Computed values

According to GGA-PBEsol, In₄NSb₃ [P3m1] (remark: doubtful: the cell is unstable against strain in DFT) has a c11 of 48.64 GPa, a c12 of 49.22 GPa, a c13 of 35.21 GPa, a c33 of 94.76 GPa and a c44 of 15.56 GPa.
At the SevenNet-0 (machine-learned potential) level, Sc₂Ir₃PdSi₄ [P-4m2] (cell parameters taken from La₂Ir₃PdSi₄) shows a c11 of 97.78 GPa, a c12 of 54.91 GPa, a c13 of 86.58 GPa, a c33 of 157.4 GPa and a c44 of 12.69 GPa.
According to GGA-PBEsol, TiGe [P4/mmm] (remark: doubtful: the cell is unstable against strain in DFT) has a c11 of 215.2 GPa, a c12 of 64.64 GPa, a c13 of 97.77 GPa, a c33 of 226.0 GPa and a c44 of 34.67 GPa.
According to PET-MAD-S 1.6 (machine-learned potential), KClF₆ [R-3m] has a c11 of 39.31 GPa, a c12 of 16.93 GPa, a c13 of 9.37 GPa, a c33 of 41.51 GPa and a c44 of -1.96 GPa.